Computed values

HSE06 with spin–orbit coupling run on junction between Ge and AlAs1−xPx (x = 0.4375), strained to GaAs (110) (remark: this method failed a lab check: barrier for electrons) finished: conduction band step from Ge to AlAs0.5625P0.4375 = -0.119 eV
r2SCAN+rVV10 with HSE06 band edges run on TiN(001) bonded to Sc2Si2O7(111) finished: Ec − EF at the interface = 1.15 eV
r2SCAN+rVV10 with HSE06 band edges run on MgAl2O4(100) contacted by HoHg(100) (remark: this method failed a lab check: a barrier's change between two metals on one substrate; 4f levels left out) finished: Ec − EF at the interface = 1.80 eV, EF − Ev at the interface = 5.47 eV
r²SCAN run on Hf2Ta4N3 (P4_2/mnm), (103) surface finished: surface energy σ = 2.42 J m-2
HSE06 with spin–orbit coupling run on Al0.1875Ga0.8125N/AlN on Al0.1875Ga0.8125N(0001) (remark: this method failed a lab check: barrier for holes) finished: valence band step from AlN to Al0.1875Ga0.8125N = 0.435 eV
r2SCAN with HSE06 band edges run on MoN deposited on GaAs(110) (remark: this method failed a lab check: a barrier's change between two contacts on one III–V crystal; this method failed a lab check: a barrier's change between two nitrides or other such compounds on Si or Ge) finished: Ec − EF at the interface = 0.615 eV, EF − Ev at the interface = 0.610 eV
r2SCAN+rVV10 with HSE06 band edges run on F-43m GaAs(110) on P21/m In6S7(100) finished: valence band step from In6S7 to GaAs = -0.260 eV, conduction band step from In6S7 to GaAs = 0.341 eV
r2SCAN+rVV10 with HSE06 band edges run on Ru(0001) bonded to Zr-ended CaZrO3(010) finished: Ec − EF at the interface = 2.35 eV
r2SCAN+rVV10 run on rhombohedral Al2O3(01-12)/SrSb2O6(11-20) interface, coincidence cell 2 finished: work of separation = 1.57 J m-2, minimum atom–atom distance between film and substrate = 1.80 Å, interfacial dipole energy = -0.355 eV
r2SCAN+rVV10 run on Zr5Ge3(0001)/ThO2(111) interface (remark: this method failed a lab check: work of separation) finished: work of separation = 1.36 J m-2
r²SCAN run on Ti6Ga2N (Fm-3m) (remark: the magnetic order is undecided) finished: net magnetic moment μ = 0.11 μB per atom
r2SCAN+rVV10 run on Pbcn FeAl3Si2(100) on P4/nmm LaCuOS(101) (remark: this method failed a lab check: work of separation) finished: work of separation = 1.33 J m-2
r2SCAN+rVV10 with HSE06 band edges run on Fm-3m HfN(100) on P63mc GaN(10-10) (remark: this method failed a lab check: a barrier's change between two metals on one substrate) finished: Ec − EF at the interface = 1.39 eV, EF − Ev at the interface = 1.81 eV
r2SCAN+rVV10 run on WO3(001)/AlP(100) interface finished: minimum atom–atom distance between film and substrate = 1.85 Å
r2SCAN+rVV10 with HSE06 band edges run on Bi2Te3(0001) with a Bi2Te2Se(0001) overlayer finished: valence band step from Bi2Te3 to Bi2Te2Se = -0.0246 eV, conduction band step from Bi2Te3 to Bi2Te2Se = 0.0102 eV
r2SCAN+rVV10 with HSE06 band edges run on P42/mnm IrO2(100) on R-3 CaPtF6(12-32) (remark: this method failed a lab check: a barrier's change between two metals on one substrate) finished: Ec − EF at the interface = 1.19 eV, EF − Ev at the interface = 3.46 eV
r2SCAN+rVV10 run on ZrS(001)/AlN(10-10) interface (remark: this method failed a lab check: work of separation) finished: work of separation = 1.09 J m-2
r2SCAN+rVV10 with HSE06 band edges run on BaTiF6(11-20) contacted by Pt(111) (remark: this method failed a lab check: a barrier's change between two metals on one substrate) finished: Ec − EF at the interface = 1.41 eV, EF − Ev at the interface = 5.23 eV
r2SCAN+rVV10 with HSE06 band edges run on R-3m PtCoO2(0001) on P-3m1 MgO2H2(0001), fit 2 (remark: this method failed a lab check: a barrier's change between two metals on one substrate) finished: Ec − EF at the interface = 5.57 eV, EF − Ev at the interface = 0.972 eV
r2SCAN+rVV10 with HSE06 band edges run on cubic SrZrO3(100) with a LiF(100) overlayer finished: valence band step from SrZrO3 to LiF = -3.26 eV, conduction band step from SrZrO3 to LiF = 3.74 eV
r2SCAN+rVV10 run on P21/m V2O5(001) on P63mc InN(0001)B, fit 2 finished: work of separation = 0.811 J m-2, minimum atom–atom distance between film and substrate = 1.37 Å
r2SCAN+rVV10 with HSE06 band edges run on MgBr2(0001) with a SnO2(100) overlayer finished: valence band step from MgBr2 to SnO2 = -0.842 eV, conduction band step from MgBr2 to SnO2 = -3.45 eV
HSE run on Cd5OS4 (P-4m2) finished: calculated Eg^dir = 1.16 eV, calculated electronic band gap Eg with SOC included = 1.14 eV
r2SCAN+rVV10 with HSE06 band edges run on SrNiF6(11-20) with a BaNiF6(11-20) overlayer finished: valence band step from SrNiF6 to BaNiF6 = -0.170 eV, conduction band step from SrNiF6 to BaNiF6 = -0.0241 eV